Simulation summary

| crystal | space group | theory | magnetization M [μ_B/atom] |
|---|---|---|---|
| Zr2TiC3 | P-3m1 | r2SCAN | 0.00 |